We ran GGA-PBE on substitutional Sb on the Ti site (site 2 of 2) in rhombohedral Mg1 Mn1 O6 Ti2 in R3 (1 in 8) (remark: doubtful) and found that its substitution energy is 6.43 eV.